formula	symmetry	case	method	result
hexagonal Ta6NiAs2	P-62m	-	PBEsol+DMFT	theoretical band gap 0.00 eV
rhombohedral FePd	R-3m	-	DFT (LDA)	theoretical band gap 0.00 eV
monoclinic Sc4Pd3Au	Pm	-	MACE-MPA-0 (machine-learned potential)	bulk modulus 87 GPa
tetragonal MnNi14Sn	P4/mmm	-	hybrid DFT (HSE06)	net moment 0.89 μB/atom
MgZrCu4	F-43m	-	mBEEF	density of states within about 0.2 eV of the Fermi level 0.409 states/eV per atom
tetragonal MnCo2InN	P4/mmm	-	hybrid DFT (HSE06)	largest spin moment on one atom 3.646 μB
trigonal Nb10Ge7	P-31m	-	hybrid DFT (HSE06)	volume 16.5 Å³/atom
Cs2CuCl3Br	I4mm	-	DFT (PBEsol)	elastic constant C33 30.40 GPa; elastic constant C44 3.35 GPa; Poisson's ratio (Hill average) 0.332; longitudinal speed of sound in a polycrystal 2.588 km/s; transverse speed of sound in a polycrystal 1.299 km/s; elastic Debye temperature 139.6 K
tetragonal Rb2HgSnSe4	I-42m	-	hybrid DFT (HSE06)	mean electron mass 0.25 m_e
monoclinic Nb3NiO8	Cm	-	DFT (PBEsol)	density of states within about 0.4 eV of the Fermi level 0.291 states/eV per atom; spin polarisation near the Fermi level -46.89 %; largest spin moment on one atom 1.481 μB
orthorhombic Cr2B	-	+1.5% uniaxial strain along [100]	PET-MAD-S 1.6 (machine-learned potential)	energy relative to the unstrained cell 2.738 meV/atom; uniaxial stress, positive in tension 6.259 GPa
cubic ordered Mg0.5Zn0.5Pt3	Fm-3m	-1.6% biaxial strain in the (111) plane	BEEF-vdW	density of states within about 0.2 eV of the Fermi level 0.950 states/eV per atom; energy relative to the unstrained cell 8.545 meV/atom; mean in-plane stress, positive in tension -5.757 GPa